DFT results

We ran HSE06 on tetragonal KLi2S4Sb (I-42m, #121) and found that its computed minimum direct band gap is 3.401 eV, its Hill-averaged shear modulus G_H is 14.09 GPa, its isotropic Young's modulus in the Voigt–Reuss–Hill (VRH) scheme is 35.76 GPa, its C11 is 52.31 GPa, its C12 is 23.47 GPa and its C13 is 17.88 GPa. When hexagonal Br2GaI (P63/mmc, #194) (under biaxial strain of -1.5% in the (11-20) plane) is calculated with PBEsol, the computed minimum direct band gap is 1.059 eV. When SiC (Imm2) (-0.8% biaxial strain in the (100) plane) is calculated with evGW0@r2SCAN, the computed minimum direct band gap is 2.471 eV. Experiment gives unstrained SiC (3C, F-43m) a smallest direct gap of 6.0 eV (298 K). When tetragonal Ga2Se2Te (I41md, #109) (-2% strain applied along the [001] axis) is calculated with LDA (remark: doubtful: the result may owe much to the strain of another method's geometry), the computed minimum direct band gap is 1.613 eV.